Simulation summary

Compound, Space group, System, Functional, Result, experiment
germanium-I, -, -, DFT (LDA), K0 69 GPa, "bulk modulus = 77.2 GPa (diamond, 298 K)"
Ga₂NP, "P3m1, no. 156", "(112̄0) face, film 7.0 angstroms in thickness", DFT (PBEsol), CBM depth below vacuum 4.24 eV, -